Simulation summary

Task: estimate the r2SCAN+rVV10 result for Tm-doped orthorhombic Pbcn HfO$_{2}$ with 6.25% of cation sites doped and charge-compensating O vacancies on 1.56% of O sites (stress-free, one quasi-random Hf30Tm2O63 cell).
Answer: mean Bader charge of Tm 2.21 e, mean Bader charge of Hf 2.73 e and mean Bader charge of O -1.37 e